[HSE06 on r²SCAN geometries] amorphous Ga-Zn mixed oxide with a molar Ga-to-Zn ratio of 1:5, Zn atom (neighbours O at 1.98, 1.99, 2.03 and 2.04 Å; nearest metal Zn at 2.84 Å; 3.05 Å from the defect) at an O vacancy with one H 3.4 Å away (charge 0; as H on metal; the missing O was bonded to 1 Ga and 3 Zn; the metals nearest to the vacant site are Ga at 1.6 Å, Zn at 1.9 Å, Zn at 2.4 Å, Zn at 2.5 Å and Zn at 3.3 Å) (remark: not checked against measurements; a learned potential made the glass; the structure isn't a minimum in HSE06; the isotropic part lacks core polarization; this form is never the stable one in HSE06): isotropic ⁶⁷Zn hyperfine coupling = 7.4 MHz, principal ⁶⁷Zn hyperfine value (smallest in size) = 6.8 MHz, principal ⁶⁷Zn hyperfine value (middle in size) = 6.9 MHz, principal ⁶⁷Zn hyperfine value (largest in size) = 8.4 MHz
[TASK] V_O near the a-Al2O3/1L-WSe2 interface, 4.1 Å into the amorphous Al2O3 from interface 1, at a site bonded to 4 Al (remark: one site in one model; one charge is only metastable; includes a wider rearrangement of the stack; not converged with the cell's size; an unsure charge correction; a lower structure may be missing; the same calculation in HSE06 missed its lab check): transition level above valence band of monolayer WSe2 (+2/+1) = 2.63 eV, transition level above valence band of monolayer WSe2 (+2/0) = 2.01 eV
[optB88-vdW//rev-vdW-DF2] H2O2* → 2 OH* on Cp-precovered Ir(111) (1.9 Cp/nm²), 1.61 nm² cell (remark: the same calculation in rev-vdW-DF2 missed its lab check on clean surfaces' barriers; the layer has a lower arrangement that the search missed; the clean surface's cell may differ in width): energy of the transition state less that on the clean surface, both relative to the gas = -0.09 eV
[RPBE] Si DB backed by three Si atoms near the Si(001)/HfSiO4 interface, 0.6 Å into the Si from interface 1, the upper (001) face of Si against HfSiO4, total charge 0, reaction: Si-H + HF → Si-F + H2 (remark: one path at one site in one model; not checked against measurements): energy of the initial state relative to the neutral passivated site alone and HF in the gas = 0.19 eV, energy of the transition state relative to the neutral passivated site alone and HF in the gas = 1.30 eV, energy of the final state relative to the neutral passivated site alone and HF in the gas = -0.09 eV, reaction energy from separated reactants to separated products = -0.57 eV
[r²SCAN+rVV10] antipolar orthorhombic (Pbca) HfO2 with Ag on 6.25% of the cation sites and compensating vacancies on 4.69% of the O sites, stress-free, one quasi-random Hf30Ag2O61 cell: effective coordination number of Ag = 5.2, mean bond length of Ag = 2.426 Å, effective coordination number of Hf = 6.5, mean bond length of Hf = 2.120 Å, effective coordination number of O = 3.3, mean bond length of O = 2.122 Å
[HSE06 on r²SCAN geometries] SrTiO3 in the cubic Pm-3m structure with 2.08% of the O atoms replaced by Cl (1.0×10²¹ cm⁻³), periodic array of neutral dopants, at the undoped r2SCAN lattice, no spin-orbit coupling (remark: this method missed its lab check; forms that distort the whole host were lower): Fermi level above the valence band edge = 3.565 eV, optical effective mass of the electrons = 0.690 m_e, unscreened plasma energy = 1.45 eV
[DFT (PBEsol)] rutile-structured TiO2 with Ti-site co-substitution of 3 P and 1 Li per 16-f.u. supercell, lowest arrangement found, stress-free, space group P1, the ideal rutile cell's axes a ≤ b (remark: not checked against measurements; the rutile cell can't hold a distortion that may lower it; the cell is polar, so this may be a frozen ferroelectric's response; undoped rutile TiO2 comes out much too soft; includes local shifts around the defects): ionic polarization from formal charges = 40.9 μC/cm²
[HSE06 on r²SCAN geometries] amorphous In-Zn mixed oxide with a molar In-to-Zn ratio of 1:3, O atom (bonded to 3 Zn; to 4 Zn without the defect; 2.60 Å from the defect) at interstitial H (charge +1; as a hydroxyl; nearest metals Zn at 2.3 Å, Zn at 2.4 Å, Zn at 2.5 Å, Zn at 2.8 Å and In at 3.3 Å) (remark: such values missed their lab check; a learned potential made the glass; includes a lasting rearrangement of the glass): quadrupole coupling C_Q of ¹⁷O = 5.25 MHz
[B2GP-PLYP-D3(BJ)//ωB97X-D3(BJ)] gas-phase ion-pair formation e⁻ + WO2(OtBu)2 → WO(OtBu)2⁺ + O⁻ + e⁻ (remark: not checked against measurements): thermochemical threshold energy at 0 K = 12.45 eV
[rev-vdW-DF2] (001) facet of monoclinic HfO2 hydroxylated to 7.6 bridging OH sites per nm², band of the O-H stretch of weakly hydrogen-bonded OH bonded to two Hf (one mode per cell) at the reacting site before the step O-H* + (O)2HfCl2* → (O)3HfCl* + HCl (earlier: HfCl4 binds at O-H and loses Cl as HCl, then the grafted group loses Cl as HCl to another O-H; one surface proton had also moved), 1.1 nm² cell: mean length of the stretching bonds = 0.973 Å
[r2SCAN meta-GGA] AlCTi2 (P63/mmc), Cl at a vacancy trap on the Al sublattice, Cl next to 6 Ti and 6 Al, including the vacancy's formation, Cl taken from Cl2 gas, removed Al referred to the pure element (remark: not checked against measurements): solution energy (without zero-point energy) = 0.12 eV, solution energy (with zero-point energy) = 0.14 eV
[BEEF-vdW + harmonic transition-state theory on rescaled rev-vdW-DF2 geometries and vibrations] outward diffusion of P at the Si/Ti-terminated Ti5Si3(0001) surface, 2.1 P atoms/nm², from its most stable site up to 2.15 Å deep to that on the surface (remark: not checked against measurements): log10 of the rate constant in s⁻¹ (200 °C) = -16.1, log10 of the rate constant in s⁻¹ (300 °C) = -11.0, log10 of the rate constant in s⁻¹ (400 °C) = -7.5
[G0W0@ωB97X-D3(BJ)//ωB97X-D3(BJ)] gaseous n-C3F7I, name: heptafluoro-1-iodopropane: binding energy of occupied level 7 (counted from the highest, with levels of like energy grouped) = 17.0 eV, binding energy of occupied level 8 (counted from the highest, with levels of like energy grouped) = 17.6 eV, binding energy of occupied level 9 (counted from the highest, with levels of like energy grouped) = 17.9 eV, binding energy of occupied level 10 (counted from the highest, with levels of like energy grouped) = 18.6 eV, binding energy of occupied level 11 (counted from the highest, with levels of like energy grouped) = 19.7 eV
[LAK on r²SCAN geometries] amorphous In-Ga-Zn-O (In:Ga:Zn = 3:2:1), O atom (bonded to 3 In and 1 Ga at 1.95 to 2.56 Å), defect-free, quenched sample 5 (remark: such values missed their lab check; a learned potential made the glass): quadrupole coupling C_Q of ¹⁷O = -1.90 MHz
[PBE0-D3(BJ)/SMD//B3LYP-D4] the aqueous oxidation of the Si-Ge bond of SiH3-GeH3 (a cluster model of SiGe) by H2O2 with HF, 3 further explicit waters, etchant at 1 mol/L, its parts already together, multistep oxidation (remark: this method missed its lab check): Gibbs energy of the reactant complex relative to the separated reactants (25 °C) = 22.9 kJ/mol, Gibbs energy of the intermediate relative to the separated reactants (adduct, 25 °C) = 98.1 kJ/mol, Gibbs energy of the second transition state relative to the separated reactants (Ge-O forms, Si-Ge breaks, O-O breaks and 2 H transfers, 25 °C) = 116.1 kJ/mol, Gibbs energy of the product complex relative to the separated reactants (25 °C) = -395.1 kJ/mol
[optB88-vdW on rev-vdW-DF2 geometries] clean RuAl(110) surface, ordered monolayer of the carboxylic acid C19H38O2 (R-COOH → RCOO* + ½ H2, R = octadecyl), 3.99 molecules per nm², 1 per cell (remark: not checked against measurements; r2SCAN+rVV10's magnetism here may be an artefact): reaction energy per molecule (from the uncoated surface and the gas, negative if favourable) = -3.55 eV